DFT results

With r2SCAN, we obtain for Y at the Cu(111)/α-Al2O3(0001) coincidence interface with Al-terminated α-Al2O3 (most stable site, one solute atom per 0.72 nm², matched at 13:4 surface cells, rotated by 13.9°, Al2O3 strained by -4.2% and -4.2%) (remark: an idealized interface, with no sites tried inside the Al2O3; a lower, rearranged form isn't counted) a shortest Y-O distance from the solute of 2.39 Å, a shortest Y-Cu distance from the solute of 2.88 Å, a shortest Y-Al distance from the solute of 3.01 Å, a Bader charge of the Y solute of 1.83 e and a Voronoi volume of the Y solute of 15.2 Å³.